DFT results

crystal; space group; measured; functional; result
rhombohedral barium strontium nickel oxide (Ba2SrNi3O9); R-3c; -; r²SCAN+U+rVV10; "volumetric mass density 6.21 g/cm^3; energy relative to competing phases 73 meV atom⁻¹"
monoclinic InGe2P; Cm; -; r²SCAN+rVV10; "volumetric mass density 4.85 g/cm^3; energy relative to competing phases 113 meV atom⁻¹; E_coh 3.64 eV/atom"
cubic RhAsSe; P213; RhAsSe (pyrite type, Pa-3): density = 8.16 g/cm³ (298 K, X-ray density); r²SCAN+D4; "volumetric mass density 8.11 g/cm^3; energy relative to competing phases 10 meV atom⁻¹"
monoclinic strontium rhodium oxide (SrRh2O4); P2/c; -; DFT (r2SCAN); "volumetric mass density 6.36 g/cm^3; energy relative to competing phases 16 meV atom⁻¹; E_coh 5.02 eV/atom"
CuNi3O4; I4/mcm; -; r²SCAN+U+rVV10; "volumetric mass density 6.88 g/cm^3; energy relative to competing phases 26 meV atom⁻¹"
monoclinic rubidium lead titanium oxide (Rb4PbTiO6); C2/m; -; r²SCAN+U; "volumetric mass density 5.04 g/cm^3; energy relative to competing phases 15 meV atom⁻¹"
tetragonal BaSbO3; I4/m; -; DFT (r2SCAN); "volumetric mass density 6.68 g/cm^3; energy relative to competing phases 69 meV atom⁻¹; E_coh 4.82 eV/atom"
rhombohedral magnesium titanium nitride (MgTi3N4); R-3m; -; DFT (r2SCAN); "volumetric mass density 4.84 g/cm^3; energy relative to competing phases 6 meV atom⁻¹; E_coh 6.13 eV/atom; electronic density of states at the Fermi level N(EF) 0.28 per eV per atom"
tetragonal aluminum titanium tantalum oxide (AlTiTaO6); P42nm; -; BEEF-vdW; volumetric mass density 6.11 g/cm^3
tetragonal B4As3P; I-42m; -; DFT (r2SCAN); "volumetric mass density 4.72 g/cm^3; energy relative to competing phases 26 meV atom⁻¹; E_coh 4.79 eV/atom"
orthorhombic Sr(NH3)2Te; Fddd; -; r²SCAN+rVV10; "volumetric mass density 2.81 g/cm^3; E_coh 3.47 eV/atom"
orthorhombic cesium calcium oxide (Cs2CaO2); Pna21; -; DFT (r2SCAN); "volumetric mass density 4.43 g/cm^3; energy relative to competing phases 120 meV atom⁻¹; E_coh 3.66 eV/atom"
tetragonal lithium palladium hydride (LiPdH2); P4/mmm; -; DFT (r2SCAN); "volumetric mass density 5.41 g/cm^3; energy relative to competing phases 9 meV atom⁻¹; E_coh 2.97 eV/atom; electronic density of states at the Fermi level N(EF) 0.11 per eV per atom"
tetragonal Sr2HfGeO6; I4/m; -; DFT (r2SCAN); "volumetric mass density 7.06 g/cm^3; energy relative to competing phases 7 meV atom⁻¹; E_coh 6.17 eV/atom"
monoclinic gold molybdenum telluride (Au3MoTe3); Pm; -; DFT-PBEsol; "volumetric mass density 11.39 g/cm^3; energy relative to competing phases 143 meV atom⁻¹; electronic density of states at the Fermi level N(EF) 0.25 per eV per atom"
Mn3Al6C2; I4/mmm; -; DFT (r2SCAN); "volumetric mass density 4.23 g/cm^3; E_coh 4.36 eV/atom; electronic density of states at the Fermi level N(EF) 0.377 per eV per atom"